Computed values

Formula & Space group & Method & Average volume per atom [Å^3/atom] \\
\hline
tetragonal Ba6AuIn7O16 & No. 122 & r2SCAN meta-GGA & 21.8 \\